WCl6 in Im-3m ((001) biaxial strain, ε = -0.5%) was studied in GLLB-SC, where its theoretical band gap equals 3.22 eV. Ga8SeS7 in P3m1 (P = 1 GPa) was studied in RPBE+D3, where its theoretical band gap equals 1.43 eV.